α-cristobalite SiO2(101) surface with 4.9 single silanol groups per nm², band of the rock of CH3 bonded to Si (mixed with the antisymmetric Si-C stretch of CH3 bonded to Si; the 2nd highest in wavenumber of 3 such; 2 modes per cell) at the reacting site before the step O-SiMe3* + SiH2Cl2 → O-SiH2Cl* + SiMe3Cl (earlier: SiMe3(NMe2) binds at O-H and loses NMe2 as HNMe2), A_cell = 1.6 nm² by DFT (PBEsol) (remark: such values missed their lab check in r2SCAN+rVV10) -> intensity-weighted ⟨ν̃_harm⟩ 739 1/cm